We ran BEEF-vdW on rev-vdW-DF2 geometries on an ordered monolayer of the carboxylic acid C11H5F17O2 (R-COOH → RCOO* + H*, R = 1H,1H,2H,2H-perfluorodecyl, H* on a surface anion) on clean α-Al2O3(0001) surface (remark: not checked against measurements; a small difference, which magnifies errors; at one density or more, a surface atom has sunk, which raises the work function, and another form may be as low) and found that its differential reaction energy per molecule from 2.04 to 2.56 molecules/nm² (negative = favorable) is -2.2 eV.

We ran rev-vdW-DF2 on an ordered monolayer of the silanetriol C10H7F17O3Si (O-H* + R-Si(OH)3 → O-Si(OH)2R* + H2O, R = 1H,1H,2H,2H-perfluorodecyl) on (0001) plane of low quartz (α-SiO2) with a silanol number of 9.7 OH/nm² (all geminal) (remark: not checked against measurements; the silanes aren't cross-linked; a small difference, which magnifies errors) and found that its differential reaction energy per molecule from 2.44 to 3.25 molecules/nm² (negative = favorable) is -0.2 eV.

When an inhibitor layer of butyltrihydroxysilane (bound by Si(nBu)(OH)3 + OH* → SiC4H11O3* + H2O) on amorphous HfO2 with 6.7 OH per nm² (1.19 nm² cell) is calculated with rev-vdW-DF2//r²SCAN+rVV10 (remark: r2SCAN+rVV10 missed its lab check on layers' densities and losses; one patch of a glass that a learned potential made; sensitive to the site; some protons have moved), the reaction energy per molecule for raising the grafting density from 0 to 0.8 nm⁻² is -1.24 eV, the reaction energy per molecule for raising the grafting density from 0.8 to 1.7 nm⁻² is -1.12 eV, the reaction energy per molecule for raising the grafting density from 1.7 to 2.5 nm⁻² is -0.82 eV, the reaction energy per molecule for raising the grafting density from 2.5 to 3.3 nm⁻² is -0.87 eV, the reaction energy per molecule for raising the grafting density from 3.3 to 4.2 nm⁻² is -0.39 eV and the reaction energy per molecule for raising the grafting density from 4.2 to 5 nm⁻² is 0.15 eV.

We ran BEEF-vdW on rev-vdW-DF2 geometries on an ordered monolayer of the phosphonic acid C8H19O3P (R-PO(OH)2 → RPO3H* + ½ H2, R = octyl) on bare Cu(111) (remark: not checked against measurements; a small difference, which magnifies errors) and found that its differential reaction energy per molecule from 3.64 to 4.55 molecules/nm² (negative = favorable) is -2.3 eV and its differential reaction energy per molecule from 4.55 to 5.21 molecules/nm² (negative = favorable) is 0.7 eV.